Simulation summary

monoclinic ScIn4GaN6 (No. 12)
functional: PET-OMAD-S (machine-learned potential)
lowest optical phonon frequency at Γ (imaginary shown as negative): 85.98 cm⁻¹

CaAl2TiO6 (R-3)
functional: TPSS
calculated smallest direct gap: 3.524 eV

hexagonal HfTiOS (No. 186)
functional: DFT-PBEsol
bulk modulus: 189 GPa

monoclinic BaSrAg4S4 (No. 12)
functional: DFT (LDA)
highest Γ-point phonon frequency of the simulation cell: 281.9 cm⁻¹
enthalpy of mixing ΔH_mix from the P-3m1 end members SrAg2S2 and BaAg2S2: 6.868 meV/atom